Simulation summary

According to r2SCAN, the 121Sb Mössbauer resonance in NiAs-type PtSb has a Sb Mössbauer shift δ (w.r.t. InSb) of -0.70 mm/s, an antimony nuclear quadrupole coupling e²Qq of -0.62 mm/s, a principal EFG component V<sub>zz</sub> at the Sb site of 1.41 ×10²¹ V/m² and a quadrupole asymmetry parameter for antimony of 0.00.
At the r2SCAN level, the 121Sb Mössbauer spectrum of HfSbAs [P4/nmm] shows a Sb Mössbauer shift δ (w.r.t. InSb) of 0.54 mm/s, an antimony nuclear quadrupole coupling e²Qq of -2.65 mm/s, a principal EFG component V<sub>zz</sub> at the Sb site of 6.05 ×10²¹ V/m² and a quadrupole asymmetry parameter for antimony of 0.00.
According to r²SCAN+rVV10, the 121Sb Mössbauer resonance in BiPdSb [Pmn2<sub>1</sub>] has a Sb Mössbauer shift δ (w.r.t. InSb) of -1.10 mm/s, an antimony nuclear quadrupole coupling e²Qq of -2.92 mm/s, a principal EFG component V<sub>zz</sub> at the Sb site of 6.67 ×10²¹ V/m² and a quadrupole asymmetry parameter for antimony of 0.37.
At the r²SCAN+rVV10 level, the 121Sb Mössbauer resonance in NpNa<sub>3</sub>Sb<sub>3</sub>Se<sub>8</sub> [R-3m] shows a Sb Mössbauer shift δ (w.r.t. InSb) of -8.29 mm/s, an antimony nuclear quadrupole coupling e²Qq of 1.10 mm/s, a principal EFG component V<sub>zz</sub> at the Sb site of -2.50 ×10²¹ V/m² and a quadrupole asymmetry parameter for antimony of 0.54.
According to r²SCAN+rVV10, the 121Sb Mössbauer resonance in SnCuSb<sub>2</sub> [I-42d] has a Sb Mössbauer shift δ (w.r.t. InSb) of -0.52 mm/s, an antimony nuclear quadrupole coupling e²Qq of 9.10 mm/s, a principal EFG component V<sub>zz</sub> at the Sb site of -20.8 ×10²¹ V/m² and a quadrupole asymmetry parameter for antimony of 0.66.
According to r2SCAN, the 121Sb Mössbauer resonance in Au<sub>14</sub>MnSb [Amm2] has a Sb Mössbauer shift δ (w.r.t. InSb) of -2.22 mm/s, an antimony nuclear quadrupole coupling e²Qq of 7.66 mm/s, a principal EFG component V<sub>zz</sub> at the Sb site of -17.5 ×10²¹ V/m² and a quadrupole asymmetry parameter for antimony of 0.05.
According to r²SCAN+rVV10, the 121Sb Mössbauer spectrum of Ho6FeSb2 [P-62m] has a Sb Mössbauer shift δ (w.r.t. InSb) of 1.80 mm/s, an antimony nuclear quadrupole coupling e²Qq of 0.92 mm/s, a principal EFG component V<sub>zz</sub> at the Sb site of -2.10 ×10²¹ V/m² and a quadrupole asymmetry parameter for antimony of 0.00.
At the r2SCAN level, the 121Sb Mössbauer spectrum of Hf2Ru5B2Sb [P4/mbm] shows a Sb Mössbauer shift δ (w.r.t. InSb) of 3.74 mm/s, an antimony nuclear quadrupole coupling e²Qq of -6.48 mm/s, a principal EFG component V<sub>zz</sub> at the Sb site of 14.8 ×10²¹ V/m² and a quadrupole asymmetry parameter for antimony of 0.00.
According to r²SCAN+rVV10, the 121Sb Mössbauer spectrum of Tl3AcSb2Te6 [C2/m] has a Sb Mössbauer shift δ (w.r.t. InSb) of -6.84 mm/s, an antimony nuclear quadrupole coupling e²Qq of 1.26 mm/s, a principal EFG component V<sub>zz</sub> at the Sb site of -2.88 ×10²¹ V/m² and a quadrupole asymmetry parameter for antimony of 0.42.
According to r²SCAN+rVV10, the 121Sb Mössbauer resonance in ScY<sub>3</sub>Sb<sub>2</sub> [Ibam] has a Sb Mössbauer shift δ (w.r.t. InSb) of 2.00 mm/s, an antimony nuclear quadrupole coupling e²Qq of -1.34 mm/s, a principal EFG component V<sub>zz</sub> at the Sb site of 3.05 ×10²¹ V/m² and a quadrupole asymmetry parameter for antimony of 0.59.
At the r2SCAN level, the 121Sb Mössbauer resonance in InPd<sub>2</sub>Hf<sub>2</sub>Sb [I-42d] shows a Sb Mössbauer shift δ (w.r.t. InSb) of 2.30 mm/s, an antimony nuclear quadrupole coupling e²Qq of -1.09 mm/s, a principal EFG component V<sub>zz</sub> at the Sb site of 2.48 ×10²¹ V/m² and a quadrupole asymmetry parameter for antimony of 0.00.
According to r²SCAN+rVV10, the 121Sb Mössbauer spectrum of LaZn2Sb2 [P-3m1] has a Sb Mössbauer shift δ (w.r.t. InSb) of 1.03 mm/s, an antimony nuclear quadrupole coupling e²Qq of 4.78 mm/s, a principal EFG component V<sub>zz</sub> at the Sb site of -10.9 ×10²¹ V/m² and a quadrupole asymmetry parameter for antimony of 0.00.
At the r2SCAN level, the 121Sb Mössbauer resonance in PdRh<sub>2</sub>Sb [I4/mmm] shows a Sb Mössbauer shift δ (w.r.t. InSb) of 2.70 mm/s, an antimony nuclear quadrupole coupling e²Qq of 2.05 mm/s, a principal EFG component V<sub>zz</sub> at the Sb site of -4.69 ×10²¹ V/m² and a quadrupole asymmetry parameter for antimony of 0.00.
According to r2SCAN, the 121Sb Mössbauer resonance in CoSbS<sub>3</sub> [Pnma] has a Sb Mössbauer shift δ (w.r.t. InSb) of -5.47 mm/s, an antimony nuclear quadrupole coupling e²Qq of 10.16 mm/s, a principal EFG component V<sub>zz</sub> at the Sb site of -23.2 ×10²¹ V/m² and a quadrupole asymmetry parameter for antimony of 0.19.
At the r2SCAN level, the 121Sb Mössbauer resonance in antimony(V) oxide (Sb<sub>2</sub>O<sub>5</sub>) [Cmcm] shows a Sb Mössbauer shift δ (w.r.t. InSb) of 7.68 mm/s, an antimony nuclear quadrupole coupling e²Qq of -7.23 mm/s, a principal EFG component V<sub>zz</sub> at the Sb site of 16.5 ×10²¹ V/m² and a quadrupole asymmetry parameter for antimony of 0.54.
At the r2SCAN level, the 121Sb Mössbauer resonance in GaPd<sub>6</sub>Ba<sub>2</sub>Sb [R-3m] shows a Sb Mössbauer shift δ (w.r.t. InSb) of 2.71 mm/s, an antimony nuclear quadrupole coupling e²Qq of -2.54 mm/s, a principal EFG component V<sub>zz</sub> at the Sb site of 5.80 ×10²¹ V/m² and a quadrupole asymmetry parameter for antimony of 0.00.
According to r2SCAN, the 121Sb Mössbauer spectrum of W5Sb4 [I4/m] has a Sb Mössbauer shift δ (w.r.t. InSb) of 0.98 mm/s, an antimony nuclear quadrupole coupling e²Qq of 8.23 mm/s, a principal EFG component V<sub>zz</sub> at the Sb site of -18.8 ×10²¹ V/m² and a quadrupole asymmetry parameter for antimony of 0.76.
According to r²SCAN+rVV10, the 121Sb Mössbauer resonance in In<sub>4</sub>SbSe<sub>3</sub> [I4/mmm] has a Sb Mössbauer shift δ (w.r.t. InSb) of -0.33 mm/s and an antimony nuclear quadrupole coupling e²Qq of -0.70 mm/s.
At the r2SCAN level, the 121Sb Mössbauer resonance in potassium hexafluoroantimonate(V) (KSbF<sub>6</sub>) [Ia-3] shows a Sb Mössbauer shift δ (w.r.t. InSb) of 10.11 mm/s, an antimony nuclear quadrupole coupling e²Qq of 0.38 mm/s, a principal EFG component V<sub>zz</sub> at the Sb site of -0.87 ×10²¹ V/m² and a quadrupole asymmetry parameter for antimony of 0.00.
According to r2SCAN, the 121Sb Mössbauer spectrum of Ni15Al4Sb [P4/mmm] has a Sb Mössbauer shift δ (w.r.t. InSb) of 2.75 mm/s, an antimony nuclear quadrupole coupling e²Qq of -2.81 mm/s, a principal EFG component V<sub>zz</sub> at the Sb site of 6.41 ×10²¹ V/m² and a quadrupole asymmetry parameter for antimony of 0.00.
According to r2SCAN, the 121Sb Mössbauer resonance in InBa<sub>3</sub>Sb<sub>2</sub>O<sub>9</sub> [P-3m1] has a Sb Mössbauer shift δ (w.r.t. InSb) of 2.78 mm/s, an antimony nuclear quadrupole coupling e²Qq of 0.46 mm/s, a principal EFG component V<sub>zz</sub> at the Sb site of -1.06 ×10²¹ V/m² and a quadrupole asymmetry parameter for antimony of 0.00.
At the r2SCAN level, the 121Sb Mössbauer spectrum of La2Pd2Pt6Sb [Amm2] shows a Sb Mössbauer shift δ (w.r.t. InSb) of 2.41 mm/s, an antimony nuclear quadrupole coupling e²Qq of -1.94 mm/s, a principal EFG component V<sub>zz</sub> at the Sb site of 4.43 ×10²¹ V/m² and a quadrupole asymmetry parameter for antimony of 0.38.
At the r2SCAN level, the 121Sb Mössbauer resonance in Ga<sub>2</sub>La<sub>5</sub>Sb [I4/mcm] shows a Sb Mössbauer shift δ (w.r.t. InSb) of 1.47 mm/s, an antimony nuclear quadrupole coupling e²Qq of 1.45 mm/s, a principal EFG component V<sub>zz</sub> at the Sb site of -3.30 ×10²¹ V/m² and a quadrupole asymmetry parameter for antimony of 0.00.
At the r2SCAN level, the 121Sb Mössbauer resonance in pyrochlore calcium pyroantimonate shows a Sb Mössbauer shift δ (w.r.t. InSb) of 8.68 mm/s, an antimony nuclear quadrupole coupling e²Qq of 0.43 mm/s, a principal EFG component V<sub>zz</sub> at the Sb site of -0.99 ×10²¹ V/m² and a quadrupole asymmetry parameter for antimony of 0.00.